orthorhombic NiSc3C4 (Immm, No. 71); DFT (r2SCAN); ρ 4.52 g/cm3; signed distance to the hull of all other phases (positive above) -11 meV/atom; crystal binding energy relative to isolated atoms 6.44 eV atom⁻¹; density of states at the Fermi level 0.21 per eV per atom
rhombohedral ZrMgO3 (R3c, No. 161); DD-r2SCANH with spin-orbit coupling; Eg^dir − Eg (DD-r2SCANH) 0.00 eV
rhombohedral Sn4As3I (R-3m, No. 166); r2SCAN+rVV10; volume per atom 26.7 Å^3/atom
monoclinic WTi2S8 (P21/m, No. 11); r2SCAN+rVV10; ρ 4.30 g/cm3; signed distance to the hull of all other phases (positive above) 25 meV/atom; crystal binding energy relative to isolated atoms 4.96 eV atom⁻¹
tetragonal ZnLa2O2I4 (P-4m2, No. 115), temperature: 300; Boltzmann equation in PET-MAD, on a structure that the potential relaxed and DFT didn't; mean phonon thermal conductivity κph at 300 K from the Peierls-Boltzmann equation with a learned interatomic potential 2.84 W/mK; highest principal lattice thermal conductivity at 300 K from the Peierls–Boltzmann equation with a machine-learned force field 4.18 W/mK; smallest principal value of the MLIP-based BTE lattice thermal conductivity tensor at 300 K 0.14 W/mK; κL,max/κL,min at 300 K (MLIP, BTE) 29.25; mean phonon thermal conductivity κph at 300 K for isotopically pure material (Boltzmann transport, machine-learned force field) 2.85 W/mK; mean ratio of phonon linewidth to phonon frequency at 300 K from the Boltzmann equation with MLIP force constants 2.0 %
tetragonal PbPd5Si (P4/mmm, No. 123); DFT (r2SCAN); ρ 11.26 g/cm3; signed distance to the hull of all other phases (positive above) -22 meV/atom; crystal binding energy relative to isolated atoms 4.50 eV atom⁻¹; density of states at the Fermi level 0.15 per eV per atom
La2GeCl2 (C2/m); r2SCAN+rVV10; formation energy from the elements -1.92 eV atom⁻¹
monoclinic TaRbOCl4 (C2, No. 5); r2SCAN+rVV10; maximum thickness-mode coupling k_t² for longitudinal bulk acoustic waves 43.6 %; highest longitudinal piezoelectric charge constant 30.2 pC/N; piezoelectric coefficient e33 along the direction of its maximum 2.39 C/m2; maximum effective transverse piezoelectric coefficient e31,f 0.67 C/m2; piezoelectric voltage coefficient g33 along the direction of its maximum 194.2 mV m/N; maximum energy harvesting figure of merit e31,f²/ε 6.0 GPa
sulvanite-type TaCu3Se4, temperature: 300, bands: hse06, doping: 19; r2SCAN's bands fitted to HSE06's (with spin-orbit coupling); HSE06+SOC band gap of the bands used (negative for band overlap) 2.49 eV
tetragonal TiCdS3 (I-42d, No. 122); an independent-particle absorption spectrum (r2SCAN, shifted to HSE06's gap); optical anisotropy Δn (589 nm) 0.048; refractive index at 589 nm 2.70; calculated absorption onset relative to the band gap 0.25 eV
layered hexagonal AlN (P63/mmc, No. 194); hybrid DFT (HSE06); calculated VBM–CBM gap 4.77 eV; vs expt.: AlN (2H, P63mc): band gap 6.2 eV (direct)
half-Heusler PtMgSb; r2SCAN+rVV10; lowest of the three principal plasma energies 6.32 eV; integrated solar absorptance A_sol of an optically flat surface 39 %; middle principal plasma frequency normalised by the highest 1